Calculated properties

[r2SCAN+rVV10] Ag2Au2Sr (space group I4/mmm): average DOS within approximately ±0.2 eV of the Fermi level = 0.382 states/eV per atom
[r²SCAN] Al4NP2As (space group Pmm2), +0.5% uniaxial strain along [001]: average volume per atom = 17.9 Å³ per atom
[PBEsol] Ag2Au2O4PbSn (space group C2), +1% biaxial strain in the (001) plane: average volume per atom = 16.9 Å³ per atom
[PET-OMat-S (machine-learned potential)] IrMoO6Ru (space group P3m1) (remark: without LO-TO splitting): highest-frequency Γ mode without LO–TO splitting = 595 cm⁻¹
[HSE06] Al3In2P2Sb3 (space group R3m): average volume per atom = 27.7 Å³ per atom
[BLYP] CoNb5 (space group P4/mmm): computed bandgap energy = 0.00 eV
[MACE-MPA-0 (machine-learned potential)] AISe (space group R-3m), +1.5% biaxial strain in the (11-20) plane, other dimensions held: energy difference ΔE with respect to the unstrained lattice = 3.786 meV atom⁻¹, mean in-plane stress (negative in compression) = 1.673 GPa
[BLYP] GeIr (space group P4/nmm) (remark: without LO-TO splitting): highest-frequency Γ mode without LO–TO splitting = 183 cm⁻¹
[rVV10] PSbZn (space group P3m1): elastic constant C13 = 34.81 GPa, elastic constant C33 = 75.44 GPa, elastic constant C44 = 2.69 GPa, ν (Hill average) = 0.389
[HSE06] Bi2HfMgO6 (space group R3), +1.5% shear strain between [11-20] and [0001]: computed Eg (direct) = 4.465 eV, energy difference ΔE with respect to the unstrained lattice = 0.293 meV atom⁻¹, σ_shear = 0.431 GPa
[PBEsol] GeSc2 (space group P4/nmm): average volume per atom = 20.0 Å³ per atom
[PBEsol] K3Au3P2 (space group R-3m) (remark: without LO-TO splitting): highest-frequency Γ mode without LO–TO splitting = 345 cm⁻¹
[r²SCAN] Ca2LaFeO6 (space group Fm-3m) (remark: not the ground state; doubtful): CBM effective mass = 1.11 m₀
[r²SCAN] Nb2Se5 (space group C2/c): heat of formation = -0.67 eV/atom
[GFN1-xTB (tight binding)] AsIn3P2 (space group Imm2): lowest optical phonon frequency at Γ (imaginary shown as negative) = 39.71 cm⁻¹
[DD-RSH-CAM] Rb2ZrF4Cl2 (space group C2/m): computed bandgap energy = 9.53 eV